According to r2SCAN+rVV10, the (110) surface of RuCoNiGe6 (Imm2) (13.1 Å film) has a density of states within about 0.2 eV of the Fermi level of 0.469 states/eV per atom.
According to r²SCAN, the (11-20) surface of NbVCO (R3m) (6.1 Å film) has a density of states within about 0.2 eV of the Fermi level of 0.533 states/eV per atom.
According to PW91, the (101̄0) surface of RuNi (R3̄m) (film thickness 4.5 Å) has a density of states within about 0.2 eV of the Fermi level of 2.035 states/eV per atom.
According to r²SCAN, PdNiGeSi (Pmm2) has a density of states within about 0.2 eV of the Fermi level of 0.275 states/eV per atom and a mean Fermi velocity of 6.583 10⁵ m/s.
At the PBE level, the (11-20) surface of TiCrC2 (R-3m) (7.3 Å film) (remark: doubtful) shows a density of states within about 0.2 eV of the Fermi level of 0.576 states/eV per atom.
According to LDA, LiAg₂ (P2/m) has a density of states within about 0.2 eV of the Fermi level of 0.249 states/eV per atom.
At the PBEsol level, MnCoB₄ (Pmm2) shows a density of states within about 0.2 eV of the Fermi level of 0.267 states/eV per atom.
According to r²SCAN, the (110) surface of Sn (elemental tin) (Fm3̄m) (film thickness 5.1 Å) has a density of states within about 0.2 eV of the Fermi level of 0.661 states/eV per atom.